DFT results

## Zr2TiAu (P42/mmc, tetragonal)
DFT-r2SCAN results
lattice parameter a: 5.387 angstrom
lattice parameter c: 5.373 angstrom
theoretical density: 9.101 g/cc
average nearest-neighbor distance: 2.743 angstrom

## HfTa3Rh4 (Cm, monoclinic), -0.8% biaxial strain in the (001) plane
DFT-PBEsol results
lattice parameter a: 5.692 angstrom
lattice parameter b: 9.024 angstrom
lattice parameter c: 5.382 angstrom
theoretical density: 14.93 g/cc
average nearest-neighbor distance: 2.637 angstrom
minimum distance from Rh to its nearest neighbors: 2.620 angstrom

## ordered Sr0.5Ca0.5S2 (P2/c, monoclinic)
DFT-HSE06 results
lattice parameter a: 8.720 angstrom
lattice parameter b: 4.533 angstrom
lattice parameter c: 8.582 angstrom
theoretical density: 2.848 g/cc
average nearest-neighbor distance: 2.392 angstrom
∠(a, c) of the conventional cell: 118.4 degrees

## Sr4IrAu (P4/mmm, tetragonal)
DFT-PBEsol results
lattice parameter a: 5.159 angstrom
lattice parameter c: 7.364 angstrom
theoretical density: 6.268 g/cc
average nearest-neighbor distance: 3.131 angstrom
average bond length from Ir to its 8 closest atoms: 3.112 angstrom

## MgZn2O3 (P3m1), at 10 GPa
DFT-r2SCAN results
lattice parameter a: 3.164 angstrom
lattice parameter c: 7.708 angstrom
theoretical density: 5.046 g/cc
average nearest-neighbor distance: 1.930 angstrom
minimum distance from O to its nearest neighbors: 1.921 angstrom
distance from oxygen to the furthest atom in its first coordination sphere: 1.942 angstrom

## NbPt (Amm2)
DFT-r2SCAN results
lattice parameter a: 4.671 angstrom
lattice parameter b: 8.331 angstrom
lattice parameter c: 5.116 angstrom
theoretical density: 14.41 g/cc
average nearest-neighbor distance: 2.720 angstrom
minimum distance from Nb to its nearest neighbors: 2.693 angstrom

## Pt3Cu2 (R-3m), at 4 GPa
DFT-r2SCAN results
lattice parameter a: 2.703 angstrom
lattice parameter c: 32.55 angstrom
theoretical density: 17.23 g/cc
average nearest-neighbor distance: 2.618 angstrom
minimum distance from Cu to its nearest neighbors: 2.614 angstrom
distance from copper to the furthest atom in its first coordination sphere: 2.703 angstrom

## MgZnO2 (P-3m1), at 20 GPa
DFT-r2SCAN results
lattice parameter a: 2.905 angstrom
lattice parameter c: 14.26 angstrom
theoretical density: 5.814 g/cc
average nearest-neighbor distance: 2.049 angstrom
minimum distance from O to its nearest neighbors: 2.028 angstrom
distance from oxygen to the furthest atom in its first coordination sphere: 2.080 angstrom